Formula & Symmetry & Case & Method & Result \\
\hline
Br₃CsMg & P6₃/mmc & (10-10) facet, 19.6 Å slab & MS-PBEl & ionization energy 5.86 eV \\
lapieite (CuNiS₃Sb) & - & (010) facet, 11.1 Å slab & hybrid DFT (HSE06) & surface energy 0.62 J/m2 \\